Simulation summary

TaNbInC(11-20) surface (space group P-6m2, #187), 4.7 Å thin film
functional: PBEsol
theoretical electronic band gap: 0.00 eV

Au8Sn (space group I4/mmm, #139)
functional: optB88-vdW
theoretical electronic band gap: 0.00 eV

niobium(IV) oxide (NbO2) (space group P-1, #2), (010) facet, 8.6 Å thin film
functional: vdW-DF2
theoretical electronic band gap: 0.00 eV
experiment: bulk NbO2 (I41/a): band gap 0.88 eV

PtNi2Te3Se2S (space group P1, #1)
functional: vdW-DF-cx
theoretical electronic band gap: 0.00 eV

CuAg5ZnO8 (space group Immm)
functional: GAM
theoretical electronic band gap: 0.00 eV

germanium(IV) oxide (GeO2), film, in (001) orientation,, approx. thickness 10 Å, Se instead of the outermost O
functional: HSE06
theoretical electronic band gap: 3.00 eV

Zn2AlNO2(100) surface (space group Cmc21, #36), 9.5 Å thin film
functional: HSE06
theoretical electronic band gap: 3.46 eV

GaB2P2Sb(11-20) surface (space group P3m1, #156), 7.2 Å thin film
functional: HSEsol
theoretical electronic band gap: 0.88 eV

Mg3Y3Hg3Tl2In (space group Imm2)
functional: HSE06
theoretical electronic band gap: 0.00 eV

SrCF (space group C2/m, #12)
functional: HSE06
theoretical electronic band gap: 5.02 eV

LaPdGe2Si(100) surface (space group I4mm, #107), 11.1 Å thin film
functional: HSE12s
theoretical electronic band gap: 0.00 eV

Ge6As4SbP (space group Cm, #8)
functional: HSE06+D3
theoretical electronic band gap: 0.93 eV

Ca3Mg6Sb2PAs3 (space group P31m, #157)
functional: r2SCANh
theoretical electronic band gap: 1.96 eV

Cs2TeCl4I2 (space group I4/mmm), (101) surface, 18.8 Å film
functional: HISS+SOC
theoretical electronic band gap: 2.66 eV

La3P2(11-20) surface (space group R-3m, #166), 8.3 Å thin film
functional: r2SCAN+SOC
theoretical electronic band gap: 0.00 eV

Al2CS(110) surface (space group I-42d, #122), 5.3 Å thin film
functional: rMS-RPBEl
theoretical electronic band gap: 1.11 eV